We ran r2SCAN+rVV10 on rearranged bare β-Si3N4(0001) after HF adsorption to a coverage of 2.7 nm⁻² (1.50 nm² cell) (remark: a rebuilt layer, which a real surface needn't reach; from a provisional projection) and found that its ICOHP(F-Si), mean for added F bonded to 1 Si is -8.82 eV and its ICOBI_avg (F–Si) for added F with 1 F–Si bonds is 0.66.